Formula & Theory & Remark & Result \\
\hline
junction between KTaO3 and KNb0.25Ta0.75O3, (001) orientation, at the in-plane lattice constant of KNb0.25Ta0.75O3 & a dielectric-dependent hybrid+SOC & - & VBM of the first layer relative to the second layer -0.054 eV; theoretical bandgap of the first layer 3.772 eV; theoretical bandgap of the second layer 3.450 eV \\
junction between β-Ga2O3 and β-AlGa0.75In0.25O3, (−201) orientation, at the in-plane lattice constant of β-AlGa0.75In0.25O3 & a dielectric-dependent hybrid+SOC & this method failed a lab check: barrier for holes & VBM of the first layer relative to the second layer 0.025 eV \\
junction between β-Ga1.75Al0.25O3 and β-AlGaO3, (001) orientation, at the in-plane lattice constant of β-Ga1.75Al0.25O3 & a dielectric-dependent hybrid+SOC & this method failed a lab check: barrier for holes & VBM of the first layer relative to the second layer 0.085 eV \\
junction between Ca$_{0.5}$Ba$_{0.5}$TiO$_{3}$ and CaHfO$_{3}$, (001) orientation, at the in-plane lattice constant of SrTiO$_{3}$ & a dielectric-dependent hybrid+SOC & - & VBM of the first layer relative to the second layer 0.658 eV; theoretical bandgap of the first layer 3.390 eV; theoretical bandgap of the second layer 6.712 eV \\
junction between Ca0.5Ba0.5TiO3 and SrGe0.5Sn0.5O3, (001) orientation, at the in-plane lattice constant of Ca0.5Ba0.5TiO3 & a dielectric-dependent hybrid+SOC & - & VBM of the first layer relative to the second layer 0.609 eV; theoretical bandgap of the first layer 3.390 eV; theoretical bandgap of the second layer 3.703 eV \\
junction between β-Ga$_{2}$O$_{3}$ and β-Ga$_{0.5}$Al$_{1.5}$O$_{3}$, (−201) orientation, at the in-plane lattice constant of β-Al$_{0.5}$Ga$_{1.5}$O$_{3}$ & a dielectric-dependent hybrid+SOC & this method failed a lab check: barrier for holes & VBM of the first layer relative to the second layer 0.392 eV \\
junction between Ga$_{0.75}$Al$_{0.25}$N and In$_{0.125}$Al$_{0.625}$Ga$_{0.25}$N, (0001) orientation, at the in-plane lattice constant of AlN & HSE06+SOC & this method failed a lab check: barrier for holes & VBM of the first layer relative to the second layer 0.037 eV \\
ZnS0.6875Te0.3125/Ge0.90625Sn0.09375 on Ge(110) & HSE06+SOC & - & VBM of the first layer relative to the second layer -1.381 eV; theoretical bandgap of the first layer 1.955 eV; theoretical bandgap of the second layer 0.364 eV \\
junction between Ca$_{0.5}$Pb$_{0.5}$Zr$_{0.75}$Sn$_{0.25}$O$_{3}$ and Sr$_{0.5}$Ba$_{0.5}$TiO$_{3}$, (001) orientation, at the in-plane lattice constant of Ca$_{0.5}$Pb$_{0.5}$Zr$_{0.75}$Sn$_{0.25}$O$_{3}$ & a dielectric-dependent hybrid+SOC & - & VBM of the first layer relative to the second layer 0.506 eV; theoretical bandgap of the first layer 4.429 eV; theoretical bandgap of the second layer 3.125 eV \\
junction between Pb$_{0.5}$Sr$_{0.5}$TiO$_{3}$ and La$_{0.5}$Y$_{0.5}$Al$_{0.75}$Sc$_{0.25}$O$_{3}$, (001) orientation, at the in-plane lattice constant of SrTiO$_{3}$ & a dielectric-dependent hybrid+SOC & - & VBM of the first layer relative to the second layer 1.276 eV; theoretical bandgap of the first layer 2.535 eV; theoretical bandgap of the second layer 6.891 eV \\
InP0.875Sb0.125/Hg0.0625Cd0.9375S0.5Te0.5 on GaSb(110) & HSE06+SOC & - & VBM of the first layer relative to the second layer 0.333 eV; theoretical bandgap of the first layer 0.589 eV; theoretical bandgap of the second layer 1.240 eV \\
junction between β-AlGaO$_{3}$ and β-Al$_{0.5}$In$_{0.25}$Ga$_{1.25}$O$_{3}$, (010) orientation, at the in-plane lattice constant of β-Al$_{0.5}$In$_{0.25}$Ga$_{1.25}$O$_{3}$ & a dielectric-dependent hybrid+SOC & this method failed a lab check: barrier for holes & VBM of the first layer relative to the second layer -0.090 eV \\